PBE gives Mg₇Pr₁₃Fe₄ (#160) an a of 9.862 angstrom and a lattice constant c of 23.85 angstrom.